Simulation summary

compound & system & functional & remark & result \\
\hline
the reaction Ni(CH2CHCH2)2* + H* → Ni(CH2CHCH2)* + CH3CHCH2* on Si-terminated NiSi2(111) & - & r2SCAN+rVV10//rev-vdW-DF2 & this method puts whole depositions too far uphill & Δ$_r$E for separately adsorbed species -0.71 eV \\
Ge(111) capped by a monolayer of Cl, one on each topmost Ge & etch step (*Ge)GeCl3 → *GeCl + GeCl2(g) (GeCl2 leaving; once the site has reacted with 2 HCl), 1.25 nm² cell & HSE06-D3(BJ)//r2SCAN+rVV10 with a ωB97M-V cluster correction & not checked against measurements; includes the strain of a crowded layer & E$_{rxn}$ to the adsorbed product state -0.56 eV \\
model SiOCH: methylated a-SiO$_2$, 2.8 Si-CH$_3$ nm⁻², 1.4 OH nm⁻² & reaction O-H* + Hf(MeCp)2Me2 → O-Hf(MeCp)2Me* + CH4 (Hf(MeCp)2Me2 = dimethylbis(methylcyclopentadienyl)hafnium), 1.45 nm² cell & rev-vdW-DF2//r2SCAN+rVV10 & not checked against measurements; one patch of a glass that a learned potential made; the slab may have a lower form & reaction energy before product desorption, relative to the separated reactants -2.67 eV; net reaction energy with reactants and products at infinite separation -2.52 eV; gaseous product desorption energy 0.15 eV \\
clean α-Al$_2$O$_3$(0001) surface & etch step *AlCl2 + HCl(g) → *AlCl2-Cl + H (on 1 O) (HCl splitting its H-Cl bond; once the site has reacted with 2 HCl), 1.37 nm² cell & ωB97M-V//r2SCAN+rVV10 & not checked against measurements; other bonds change too & reaction energy referenced to the separated reactants -2.64 eV \\
amorphous Si3N4 with 4.3 NH2 and 4.3 NH per nm² & reaction N-H* + Mo(NtBu)2(NMe2)2 → N-Mo(NtBu)2(NMe2)* + HNMe2 (Mo(NtBu)2(NMe2)2 = bis(tert-butylimido)bis(dimethylamido)molybdenum), 2.33 nm² cell & HSE06-D3(BJ)//r2SCAN+rVV10 & not checked against measurements; its edge-sharing tetrahedra may be unusually reactive; one patch of a glass that a learned potential made; the gaseous product is hardly bound there; the slab has a lower form & reaction energy before product desorption, relative to the separated reactants -0.84 eV \\
CH$_3$F* dissociation to CH$_3$* + F* at the (321) surface of molybdenum & - & RPBE//rev-vdW-DF2 & not checked against measurements & Δ$_r$E for separately adsorbed species -2.78 eV \\
splitting of AlH(CH$_2$CHCH$_2$)* into AlH* + CH$_2$CHCH$_2$* on the mixed aluminum/nickel-terminated NiAl(110) surface & - & r2SCAN+rVV10//rev-vdW-DF2 & this method puts whole depositions too far uphill & Δ$_r$E for separately adsorbed species 0.36 eV \\
HfO$_2$ (amorphous) & reaction Hf-O + NH3 → Hf-NH2 + H-O of one molecule with one Hf-O bond, at one 3.55 Å bond picked for a low transition state, with the attacked Hf bonded to 6 O, and the leaving O to 3 Hf at angles of 85°, 95° and 126° to the bond & r2SCAN on r2SCAN+rVV10 geometries & the same calculation in r2SCAN+rVV10 missed its lab check on reaction energies; a learned potential made the glass; other bonds change too; the search is unsure in glasses with a metal; the attacked bond doesn't fully break; counted from a lower form of the glass & ΔE$_r$ with respect to the isolated gas molecule and the empty glass host (exothermic if < 0) 0.66 eV \\
elementary step Rh(C$_2$H$_4$)* + * → Rh* + C$_2$H$_4$* on Rh(111) & - & rev-vdW-DF2 & this method puts whole depositions too far uphill & Δ$_r$E for separately adsorbed species 0.35 eV \\
the reaction CH3C(CH)C(CH2)(CH3)O* → CH3C(C)C(CH2)(CH3)O* + H* on Ru(0001) & - & r2SCAN+rVV10//rev-vdW-DF2 & not checked against measurements & Δ$_r$E for separately adsorbed species -0.59 eV \\
AlH(CH$_3$)$_2$* + IrCl(CO)$_3$* -> AlH(CH$_3$)$_2$Cl* + Ir(CO)$_3$* on Al/Ir-terminated IrAl (110) & - & RPBE//rev-vdW-DF2 & this method puts whole depositions too far uphill; a bond is so stretched that an adsorbate may be little more than its pieces & Δ$_r$E for separately adsorbed species -0.91 eV \\
the reaction HCO* → CH* + O* on Ir(211) & - & rev-vdW-DF2 & not checked against measurements & Δ$_r$E for separately adsorbed species -0.40 eV \\